Compound; Space group; System; Theory; γ_surf [J/m^2]
AgI2Rb(100) surface; I-4m2; slab thickness = 9.0 Å; GGA-PBEsol; 0.1
AgAlCu5Pt(11-20) surface; R3m; slab thickness = 8.3 Å; EAM (force field); 1.5